| compound | space group | case | method | remark | calculated band gap [eV] |
|---|---|---|---|---|---|
| ordered Sn$_{0.4}$Ge$_{0.2}$Si$_{0.4}$ | C2/m | (1 1 0) slab, 8.2 Å film, hydrogen-capped | hybrid DFT (HSE06) | - | 1.97 |
| In$_2$CdGeAs$_4$ | I$\bar{4}$2m | (1 0 0) slab, 15.1 Å film | HSEsol | - | 0.00 |
| Ni3Ge | I4/mmm | (100) surface, 3.6 Å film | HISS | - | 0.00 |
| ordered Cd$_{0.4}$Hg$_{0.6}$Te | Imm2 | (1 0 0) slab, 4.6 Å film | hybrid DFT (HSE06) | - | 2.23 |
| RhV$_7$ | I4/mmm | (1 0 0) slab, 4.2 Å film | hybrid DFT (HSE06) | - | 0.00 |
| ordered Hf$_{0.5}$Zr$_{0.5}$Zn$_2$ | - | thin film exposing the (100) face, about 8 Å thick ({11-20} on the underlying hexagonal axes), with Li for the outermost Zn | optB88-vdW | - | 0.00 |
| Ni$_9$Nb$_2$Ti$_2$Zr$_2$ | P1 | - | hybrid DFT (HSE06) | - | 0.00 |
| Zn$_6$Cu$_2$Mn | C2/m | (0 1 0) slab, 3.8 Å film | vdW-DF-cx | not the ground state | 0.00 |
| Mo$_2$TiHfN$_4$ | C2/m | (0 1 0) slab, 7.2 Å film | DFT (LDA) | - | 0.00 |
| MoTa$_3$ | Pmma | (1 0 0) slab, 9.2 Å film | SCAN+rVV10 | - | 0.00 |
| NiPd$_3$PtFe$_5$ | P4mm | (1 1 0) slab, 3.7 Å film | HSE03 | - | 0.00 |
| SnPb$_4$S$_3$Se$_2$ | Cm | - | hybrid DFT (HSE06) | - | 0.76 |
| Ni2MnFe | C2 | - | HSEsol | - | 0.00 |
| ZrIrCu | Cmcm | (100) surface, 6.3 Å film | HSE03 | - | 0.00 |
| Au3Ag7 | C2/m | - | DFT (r2SCAN) | - | 0.00 |
| Cd$_4$Rb$_4$O$_2$Se$_3$S | P1 | - | hybrid DFT (HSE06) | - | 2.45 |